Simulation summary

r2SCAN meta-GGA run on Mo₈Ti (space group I4/mmm), (100)-oriented surface, film 9.4 angstroms in thickness finished: electron work function = 4.11 eV
HISS+SOC run on MnWTa₂ (space group Pmma), (100)-oriented surface, film 8.9 angstroms in thickness finished: electron work function = 4.94 eV
HSE06 hybrid DFT run on In₂SbSe (space group P4/mmm), (110)-oriented surface, film 11.9 angstroms in thickness finished: electron work function = 4.39 eV
vdW-DF-cx run on CaIrGaAl (space group C2/m), (001) surface, 7.1 Å film finished: electron work function = 3.74 eV
GGA-PBEsol run on AlInPt₄Y₂, (10-10) film, roughly 8 Å in thickness, outermost Pt sites occupied by Ag finished: electron work function = 3.62 eV
r2SCAN meta-GGA run on RhRuZrHf (space group F4̄3m), (110)-oriented surface, film 4.6 angstroms in thickness finished: electron work function = 3.99 eV
rVV10 run on Co₂Se₃, (0001) film, roughly 10 Å in thickness, outermost Co sites occupied by Fe (remark: doubtful: the cells may differ in a second way, such as a distortion that only some of them made, so their differences needn't come from the stated change) finished: electron work function = 5.21 eV
r2SCAN meta-GGA run on Mo, (001) film, roughly 8 Å in thickness, outermost Mo sites occupied by Nb finished: electron work function = 3.82 eV
MVS run on AlPt₂Y (space group P6₃/mmc), (101̄0)-oriented surface, film 11.2 angstroms in thickness finished: electron work function = 3.50 eV
GGA-PBEsol run on LaAg5Zn7 (space group C2), (100) surface, 4.6 Å film finished: electron work function = 4.22 eV
r2SCAN meta-GGA run on PtY₃ (space group Pnma), (100)-oriented surface, film 7.0 angstroms in thickness finished: electron work function = 2.48 eV
MS-PBEl run on Hf3Cu (space group P4/mmm), (110) surface, 4.4 Å film finished: electron work function = 3.85 eV
SG4 run on AlCuRhSc (space group F4̄3m), (110)-oriented surface, film 10.9 angstroms in thickness finished: electron work function = 3.86 eV
r2SCAN+SOC run on ZnCuPt₂ (space group I4/mmm), (100)-oriented surface, film 4.0 angstroms in thickness finished: electron work function = 5.12 eV
r2SCAN meta-GGA run on Ni₂PdPtFe₂ (space group P4/mmm), (101)-oriented surface, film 7.7 angstroms in thickness finished: electron work function = 4.55 eV
HSE06 hybrid DFT run on La5CoAu2 (space group Pbam), (100) surface, 13.5 Å film finished: electron work function = 2.60 eV
r2SCAN meta-GGA run on Bi₃SeS₃ (space group P2₁/m), (010)-oriented surface, film 5.7 angstroms in thickness finished: electron work function = 4.52 eV
v2-sregTM run on AlMo₂ (space group P3̄m1), (101̄1)-oriented surface, film 6.6 angstroms in thickness finished: electron work function = 3.96 eV
r2SCAN+SOC run on Sr2PdAg (space group P21/m), (010) surface, 4.6 Å film finished: electron work function = 2.73 eV
HSE06 hybrid DFT run on Au2Cu3InSn6 (space group R-3), (11-20) surface, 7.5 Å film finished: electron work function = 4.37 eV
MS-B86bl run on Hf₂Ge (space group I4/mcm), (101)-oriented surface, film 8.2 angstroms in thickness finished: electron work function = 3.43 eV
GGA-PBEsol run on La3AlO (space group Cmcm), (100) surface, 5.7 Å film finished: electron work function = 2.47 eV
rev-vdW-DF2 run on PtGe₂, (110) film, roughly 11 Å in thickness, outermost Pt sites occupied by Ir finished: electron work function = 4.86 eV
r2SCAN+SOC run on Sn₂Pt₄YCa (space group P6̄m2), (112̄0)-oriented surface, film 4.5 angstroms in thickness finished: electron work function = 3.75 eV